Calculated properties

Q: What does DFT-PBEsol give for rhombohedral CdHg3Se3Te in R3m, No. 160?
A: The shear modulus (Hill average) is 14.07 GPa, the Young's modulus (Hill average) is 38.49 GPa, the elastic constant C11 is 71.29 GPa, the elastic constant C12 is 38.27 GPa, the elastic constant C13 is 34.84 GPa and the elastic constant C33 is 77.11 GPa.

Q: What does PET-OMAD-S (machine-learned potential) give for In2Ga3N5 in R3m?
A: The shear modulus (Hill average) is 71.20 GPa, the Young's modulus (Hill average) is 185.1 GPa, the elastic constant C11 is 261.1 GPa, the elastic constant C12 is 100.3 GPa, the elastic constant C13 is 85.96 GPa and the elastic constant C33 is 321.9 GPa.